Computed values

ordered SnS$_{0.25}$Se$_{0.75}$ (space group Pm)
functional: rev-vdW-DF2
⟨d$_{NN}$⟩ (Sn site, 3-fold coordination): 2.779 Å